First-principles data

crystal, case, functional, remark, result
"O-O dimer formed by self-trapped holes (peroxide, defect charge +2) in a-InGaZnO₄", mean over sites at the top of the valence band, DD-PBE0, "a learned potential made the glass; not checked against measurements, and a related check on crystals missed", transition level below conduction band (+2/0) 2.10 eV; transition level above valence band (+2/0) 1.33 eV
amorphous indium gallium zinc oxide (In:Ga:Zn = 3:1:1 in atomic ratio) with interstitial oxygen, "at a site where it rests at charge 0 as a peroxide ion, with O bonded to In at 2.19 Å, In at 2.24 Å, and O bonded to Zn at 2.05 Å, In at 2.21 Å, In at 2.22 Å", HSE06 (relaxed in HSE06), "a learned potential made the glass; not checked against measurements, and a related check on crystals missed; the RPA puts such levels lower in energy; one site in one model", transition level below conduction band (0/-2) 0.67 eV
amorphous indium gallium zinc oxide (In:Ga:Zn = 10:1:1 in atomic ratio) with interstitial oxygen, "at a site where it rests at charge 0 as a peroxide ion, with O bonded to In at 2.12 Å, Ga at 2.15 Å, and O bonded to In at 2.17 Å, In at 2.18 Å", DFT-HSE06, "a learned potential made the glass; not checked against measurements, and a related check on crystals missed; a single hole may be bound too weakly; one site in one model; a lower form of another sort isn't counted", transition level below conduction band (0/-1) 0.26 eV; transition level below conduction band (-1/-2) 0.99 eV; transition level above valence band (0/-1) 1.75 eV; transition level above valence band (-1/-2) 1.02 eV
peroxide O-O bond arising from self-trapping of holes (net charge +2) in amorphous In-Ga-Zn-O with [In]:[Ga]:[Zn] = 2:3:1, "on atoms within a few Å of an O site at the top of the valence band, originally bonded to Ga at 1.80 Å, Ga at 1.90 Å, Ga at 2.01 Å", DD-PBE0, "a learned potential made the glass; not checked against measurements, and a related check on crystals missed; one site in one model", transition level below conduction band (+2/0) 2.45 eV; transition level above valence band (+2/0) 1.03 eV
Ni-for-N substitution in a suspended h-BN monolayer, -, r²SCAN+rVV10+SOC, the conduction band edge is a weakly bound state; such values missed their lab check, transition level below conduction band (+1/0) 3.65 eV; transition level below conduction band (0/-1) 0.74 eV
oxygen interstitial in a-Ga₂O₃, "at a site where it rests at charge 0 as a peroxide ion, with O bonded to Ga at 1.95 Å, Ga at 2.10 Å, and O bonded to Ga at 1.93 Å, Ga at 2.01 Å", DFT-r2SCAN, "a learned potential made the glass; not checked against measurements, and a related check on crystals missed; a single hole may be bound too weakly; one site in one model", transition level below conduction band (0/-1) 1.61 eV; transition level below conduction band (-1/-2) 1.14 eV; transition level above valence band (0/-1) 0.85 eV; transition level above valence band (-1/-2) 1.32 eV
nitrogen substituting for oxygen in amorphous indium gallium oxide with In:Ga = 1:2, "at an O site originally bonded to Ga at 1.83 Å, In at 2.06 Å, In at 2.15 Å", DFT-HSE06, "a learned potential made the glass; not checked against measurements, and a related check on crystals missed; a single hole may be bound too weakly; one site in one model", transition level below conduction band (+1/0) 0.37 eV; transition level below conduction band (0/-1) 1.50 eV; transition level above valence band (+1/0) 2.51 eV; transition level above valence band (0/-1) 1.39 eV
chlorine substituting for oxygen in amorphous gallium zinc oxide with Ga:Zn = 1:5, "at an O site originally bonded to Ga at 1.80 Å, Ga at 1.82 Å, Zn at 1.96 Å", DFT-HSE06, "a learned potential made the glass; not checked against measurements; one site in one model; the ion has left its site, so it's more like an interstitial near a neutral vacancy; includes a lasting rearrangement of the glass", transition level below conduction band (+1/-1) 0.18 eV
amorphous indium gallium zinc oxide (In:Ga:Zn = 1:3:2 in atomic ratio) with interstitial oxygen, "at a site where it rests at charge 0 as a peroxide ion, with O bonded to Ga at 1.96 Å, Zn at 2.13 Å, and O bonded to Ga at 1.94 Å, Ga at 2.19 Å", DD-PBE0, "a learned potential made the glass; not checked against measurements, and a related check on crystals missed; a single hole may be bound too weakly; one site in one model", transition level below conduction band (0/-1) 0.92 eV; transition level below conduction band (-1/-2) 2.15 eV; transition level above valence band (0/-1) 2.94 eV; transition level above valence band (-1/-2) 1.72 eV
interstitial O in amorphous In-Zn oxide (In:Zn = 2:1), "at a site where it rests at charge 0 as a peroxide ion, with O bonded to In at 2.07 Å, In at 2.37 Å, and O bonded to Zn at 2.02 Å, In at 2.26 Å, In at 2.28 Å", HISS, "a learned potential made the glass; not checked against measurements, and a related check on crystals missed; one site in one model; includes a lasting rearrangement of the glass", transition level below conduction band (0/-2) 1.17 eV; transition level above valence band (0/-2) 1.58 eV
self-trapped holes (a peroxide at charge +2) in amorphous In-Ga-Zn oxide (In:Ga:Zn = 1:4:1), "on atoms within a few Å of an O site at the top of the valence band, originally bonded to Ga at 1.84 Å, Zn at 2.04 Å, Ga at 2.18 Å, In at 2.27 Å", DD-PBE0, "a learned potential made the glass; not checked against measurements, and a related check on crystals missed; one site in one model; includes a lasting rearrangement of the glass", transition level below conduction band (+2/0) 2.32 eV; transition level above valence band (+2/0) 1.69 eV
O interstitial in amorphous In-Zn-O (In:Zn = 1:1), "at a site where it rests at charge 0 as a peroxide ion, with O bonded to Zn at 2.02 Å, In at 2.24 Å, and O bonded to In at 2.19 Å, In at 2.32 Å", DD-PBE0, "a learned potential made the glass; not checked against measurements, and a related check on crystals missed; a single hole may be bound too weakly; one site in one model; includes a lasting rearrangement of the glass", transition level below conduction band (0/-1) 0.04 eV; transition level below conduction band (-1/-2) 1.31 eV; transition level above valence band (0/-1) 2.52 eV; transition level above valence band (-1/-2) 1.24 eV
amorphous indium gallium zinc oxide (In:Ga:Zn = 5:1:3 in atomic ratio) with interstitial oxygen, "at a site where it rests at charge 0 as a peroxide ion, with O bonded to Ga at 2.03 Å, Zn at 2.14 Å, In at 2.37 Å, and O bonded to Zn at 2.13 Å, Zn at 2.21 Å, In at 2.31 Å", DFT-r2SCAN, "a learned potential made the glass; not checked against measurements, and a related check on crystals missed; the RPA puts such levels lower in energy; one site in one model", transition level below conduction band (0/-2) 0.50 eV
"O-site vacancy in amorphous quaternary In–Ga–Zn–O, In:Ga:Zn = 3:2:1", 174-atom sample no. 8, DD-PBE0, a learned potential made the glass; not checked against measurements, "transition level below conduction band (+2/0, between each charge's most stable site) 0.36 eV"
an O vacancy holding one H in amorphous In2O3, mean over sites, HSE06 (relaxed in HSE06), "a learned potential made the glass; not checked against measurements; the RPA puts such levels lower in energy; only 7 of 21 sites gave a value; leaves out sites that trap nothing, so probably too deep for the whole film; some of its traps are shallow in r2SCAN, and may ionise in a larger cell", "transition level below conduction band (+1/-1) -1.09 eV; transition level below conduction band (+1/-1, after any downhill hop at each charge) -1.36 eV"
N on O's site in amorphous In-Ga-Zn oxide (In:Ga:Zn = 3:1:2), "at an O site originally bonded to In at 2.07 Å, In at 2.13 Å, In at 2.15 Å", DFT-HSE06, "a learned potential made the glass; not checked against measurements, and a related check on crystals missed; the RPA puts such levels lower in energy; one site in one model; includes a lasting rearrangement of the glass", transition level below conduction band (+1/-1) 0.09 eV